First-principles data

With RPBE//rev-vdW-DF2, we obtain for CH3NHCCH adsorbed on Al/Cu-terminated θ-CuAl2(101) (remark: the same calculation in rev-vdW-DF2 missed its lab check on binding energies) an adsorption free energy in the harmonic approximation at 200 °C and 10 Pa of -0.42 eV, an adsorption free energy in the harmonic approximation at 300 °C and 10 Pa of -0.13 eV and an adsorption free energy in the harmonic approximation at 400 °C and 10 Pa of 0.16 eV. With rev-vdW-DF2, we obtain for Al(N(CH₃)₂)(C₂H₅)₂ on Al-terminated D0_23 ZrAl₃(110) (remark: this method missed its lab check on binding energies; some starts fell apart, so it may be short-lived) an adsorption free energy in the harmonic approximation at 200 °C and 10 Pa of -0.58 eV, an adsorption free energy in the harmonic approximation at 300 °C and 10 Pa of -0.26 eV and an adsorption free energy in the harmonic approximation at 400 °C and 10 Pa of 0.05 eV. Calculations on Rh(acac)(cod) adsorbed on Rh(100) (acac: acetylacetonate, cod: 1,5-cyclooctadiene) with optB88-vdW//rev-vdW-DF2 (remark: the same calculation in rev-vdW-DF2 missed its lab check on binding energies; some starts fell apart, so it may be short-lived) yield an adsorption free energy in the harmonic approximation at 200 °C and 10 Pa of -1.78 eV, an adsorption free energy in the harmonic approximation at 300 °C and 10 Pa of -1.45 eV and an adsorption free energy in the harmonic approximation at 400 °C and 10 Pa of -1.13 eV. With optB88-vdW//rev-vdW-DF2, we obtain for atomic F adsorbate on the NiAl(100) surface with Al termination (remark: the same calculation in rev-vdW-DF2 missed its lab check on binding energies) an adsorption free energy in the harmonic approximation at 200 °C and 10 Pa of -5.07 eV, an adsorption free energy in the harmonic approximation at 300 °C and 10 Pa of -4.87 eV and an adsorption free energy in the harmonic approximation at 400 °C and 10 Pa of -4.67 eV.